1. gamma-Ni, spins ferromagnetic: DFT-r2SCAN (remark: doubtful: the average over energy may be far from the value at the Fermi level itself, and can even change the other way) near-Fermi-level density of states (DOS, window half-width ≈ 0.4 eV) 1.281 states/eV per atom, spin polarisation near the Fermi level -78.05 %